Computed values

ZrAuGe2 (P4/nmm) by DFT (PBEsol) (remark: without LO-TO splitting) → highest zone-center phonon 219 cm⁻¹
Sb$_4$Te$_3$ (R$\bar{3}$m, no. 166), at a pressure of 1.5 GPa by r2SCAN+D3(BJ) (remark: without LO-TO splitting) → highest zone-center phonon 179 cm⁻¹
K$_4$Cu$_4$SeS$_3$ (Imm2, no. 44), (010)-plane biaxial strain: +2.4%, cell clamped out of plane by DFT (PBEsol) (remark: without LO-TO splitting) → highest zone-center phonon 286 cm⁻¹
W$_2$Mo (Cmmm, no. 65) by DFT (PBEsol) (remark: without LO-TO splitting) → highest zone-center phonon 254 cm⁻¹
BaPbSe$_2$ (P4/mmm, no. 123) by WC (remark: without LO-TO splitting) → highest zone-center phonon 158 cm⁻¹
MnAgZnIn (P4mm, no. 99) by HISS (remark: without LO-TO splitting) → highest zone-center phonon 183 cm⁻¹
SbTe$_3$ (P4/mmm, no. 123) by PET-MAD-S 1.6 (machine-learned potential) (remark: without LO-TO splitting) → highest zone-center phonon 136 cm⁻¹
Mg2CuAlSe4 (I-42m) by AM05 (remark: without LO-TO splitting) → highest zone-center phonon 341 cm⁻¹